{"compound": "BiSbTe₃", "space_group": "Cm", "system": "sheet, thickness 1 layer", "method": "DFT-LDA", "theoretical electronic band gap [eV]": 0.47}
{"compound": "Cu₃AgO₂", "space_group": "R3̄m", "system": "(0001) face, thickness t = 6.1 Å", "method": "PBEsol+U+D3", "theoretical electronic band gap [eV]": 1.15}
{"compound": "AlN", "space_group": "F-43m", "method": "GGA-PBEsol", "theoretical electronic band gap [eV]": 3.19, "measured": "band gap = 5.34 eV (zinc blende, indirect)"}
{"compound": "MgO", "system": "(110) film, about 8 Å thick", "method": "GGA-PBE", "theoretical electronic band gap [eV]": 2.88}
{"compound": "Al₅P₃As₂", "space_group": "Imm2", "method": "HSEsol", "theoretical electronic band gap [eV]": 2.09}
{"compound": "SiC", "space_group": "P6₃/mmc", "system": "(101̄0) face, thickness t = 4.9 Å", "method": "DFT-LDA", "remark": "doubtful: the gap is so narrow that the bands may be crossed or inverted", "theoretical electronic band gap [eV]": 0.05, "measured": "bulk SiC (4H, P63mc): band gap = 3.28 eV"}
{"compound": "K2AgSb", "space_group": "Cmcm", "method": "GGA-PBEsol", "theoretical electronic band gap [eV]": 1.12}
{"compound": "GeSi2N4", "space_group": "P21/m", "method": "DFT-LDA", "theoretical electronic band gap [eV]": 3.63}